- reduced-density amorphous InGaZnO4 (ρ = 5.53 g cm⁻³), In atom (bonded to 6 O; 3.10 Å from the defect) at interstitial H (charge -1; as a hydroxyl; nearest metals In at 2.5 Å, Ga at 2.6 Å, In at 2.8 Å, In at 2.8 Å and Zn at 2.9 Å): DFT-r2SCAN (remark: not checked against measurements; a learned potential made the glass; it may ionize in a larger cell; metals trap two of the electrons, and in HSE06 such forms are almost never as stable as charge +1; without the cell's charged background, about 0.2 eV higher per unit of positive charge; with the core hole its sign may differ) initial-state In 1s binding-energy shift (relative to its element's mean in the defect-free film) -0.13 eV, initial-state In 1s binding-energy shift (relative to the same atom without the defect) 0.06 eV